La2RuIn intermetallic (Cmcm) by DFT-r2SCAN → interband ε2 at 3 eV 14, interband ε2 at 5 eV 7.0
platinum rhodium selenide (PtRhSe4) (C2/m) by r2SCAN+rVV10 → interband ε2 at 3 eV 16, interband ε2 at 5 eV 6.6
In2MoTeO8 (Cmmm) by DFT-r2SCAN → interband ε2 at 3 eV 0.32, interband ε2 at 5 eV 2.8
Sc4Rh5Zn (P4/mmm) by DFT-r2SCAN → interband ε2 at 3 eV 8.8, interband ε2 at 5 eV 13
copper gold oxide (CuAuO2) (C2/m) by DFT-r2SCAN → interband ε2 at 0.5 eV 40, interband ε2 at 0.75 eV 15, interband ε2 at 1 eV 11, interband ε2 at 1.25 eV 12, interband ε2 at 1.5 eV 13, interband ε2 at 2 eV 8.0
Nb5Bi4 intermetallic (I4/m) by DFT-r2SCAN → interband ε2 at 0.5 eV 43, interband ε2 at 0.75 eV 40, interband ε2 at 1 eV 40, interband ε2 at 1.25 eV 34, interband ε2 at 1.5 eV 27, interband ε2 at 2 eV 21
barium palladium boride (BaPd4B) (P6/mmm) by DFT-r2SCAN → interband ε2 at 0.5 eV 74, interband ε2 at 0.75 eV 39, interband ε2 at 1 eV 20, interband ε2 at 1.25 eV 15, interband ε2 at 1.5 eV 21, interband ε2 at 2 eV 14
MgInGa6 intermetallic (Pmm2) by DFT-r2SCAN → interband ε2 at 0.5 eV 163, interband ε2 at 0.75 eV 134, interband ε2 at 1 eV 95, interband ε2 at 1.25 eV 60, interband ε2 at 1.5 eV 47, interband ε2 at 2 eV 29
calcium zinc bismuth nitride (Ca2ZnBiN) (P4/mmm) by DFT-r2SCAN → interband ε2 at 0.5 eV 21, interband ε2 at 0.75 eV 9.1, interband ε2 at 1 eV 5.4, interband ε2 at 1.25 eV 4.3, interband ε2 at 1.5 eV 4.0, interband ε2 at 2 eV 7.6
copper mercury gallium selenide (CuHg2GaSe4) (I-42m) by r2SCAN+rVV10 → interband ε2 at 0.5 eV 3.6, interband ε2 at 0.75 eV 3.2, interband ε2 at 1 eV 3.2, interband ε2 at 1.25 eV 3.3, interband ε2 at 1.5 eV 3.8, interband ε2 at 2 eV 9.2
MgGa6Sn intermetallic (Amm2) by DFT-r2SCAN → interband ε2 at 0.5 eV 245, interband ε2 at 0.75 eV 157, interband ε2 at 1 eV 81, interband ε2 at 1.25 eV 57, interband ε2 at 1.5 eV 46, interband ε2 at 2 eV 23
yttrium magnesium selenide (Y2MgSe) (R-3m) by r2SCAN+rVV10 → interband ε2 at 3 eV 8.2, interband ε2 at 5 eV 5.3
ZrTaNb4 (C2/m) by DFT-r2SCAN → interband ε2 at 0.5 eV 105, interband ε2 at 0.75 eV 55, interband ε2 at 1 eV 34, interband ε2 at 1.25 eV 21, interband ε2 at 1.5 eV 18, interband ε2 at 2 eV 14
Mg2RhB6 (Pbam) by DFT-r2SCAN → interband ε2 at 3 eV 14, interband ε2 at 5 eV 7.6
MgCuAl intermetallic (Cmcm) by DFT-r2SCAN → interband ε2 at 0.5 eV 50, interband ε2 at 0.75 eV 40, interband ε2 at 1 eV 30, interband ε2 at 1.25 eV 33, interband ε2 at 1.5 eV 33, interband ε2 at 2 eV 29
EuPtH6 (R-3m) by DFT-r2SCAN → interband ε2 at 3 eV 0.63, interband ε2 at 5 eV 5.4